{"compound": "monoclinic HfO2", "space_group": "P21/c", "system": "C on O's site next to F on O's site, charge 0, spin 1/2, on the O site with 4 Hf at a mean 2.20 Å and the O site with 3 Hf at a mean 2.08 Å, about C1 symmetry, nucleus: O with 4 Hf at 2.15 to 2.29 Å, 2.57 Å from the atom with the most spin", "method": "HSE", "remark": "this charge is never the stable one", "p contribution to the site's PAW-sphere spin magnetisation [electrons]": 0.048}
{"compound": "α-quartz SiO2", "space_group": "P3221", "system": "Al on Si's site next to interstitial H, charge -1, spin 1/2, about C1 symmetry, nucleus: O with 2 Si at 1.60 to 1.63 Å, 2.41 Å from the atom with the most spin", "method": "HSE", "remark": "this charge is never the stable one", "p contribution to the site's PAW-sphere spin magnetisation [electrons]": 0.016}
{"compound": "alpha-Al2O3", "space_group": "R-3c", "system": "N on O's site next to interstitial H, charge +1, spin 1/2, about C1 symmetry, nucleus: N with 1 H at 1.03 Å and 4 Al at 1.93 to 2.22 Å, part of the defect and with the most spin", "method": "HSE", "p contribution to the site's PAW-sphere spin magnetisation [electrons]": 0.477}
{"compound": "wurtzite AlN", "space_group": "P63mc", "system": "O on N's site next to a vacancy of N, charge -1, spin 1/2, about Cs symmetry, nucleus: N with 4 Al at 1.86 to 1.91 Å, 3.46 Å from the atom with the most spin, mean of 2 alike", "method": "HSE", "p contribution to the site's PAW-sphere spin magnetisation [electrons]": 0.030}